{"formula": "Mn2FeCoNi2", "sg": "P3m1, No. 156", "case": "keeping the Mn2FePtNi2 lattice", "xc": "LDA", "density of states within about 0.2 eV of the Fermi level [states/eV per atom]": 1.198, "spin polarisation near the Fermi level [%]": -65.15, "largest spin moment on one atom [μB]": 3.420}